First-principles data

| Crystal | System | Theory | Remark | Mean O 1s binding energy shift in the initial-state approximation, relative to the same atoms without the defect [eV] |
|---|---|---|---|---|
| amorphous phase of InGaZnO4 (3 K/ps quench) | 13 non-hydroxyl O atoms (those within 4 Å of the defect) at interstitial H (charge +1; as a hydroxyl; nearest metals Zn at 2.3 Å, Ga at 2.4 Å, Zn at 2.4 Å, In at 2.6 Å and Zn at 2.7 Å) | DFT-r2SCAN | not checked against measurements; a learned potential made the glass; without the cell's charged background, about 0.2 eV higher per unit of positive charge | 0.11 |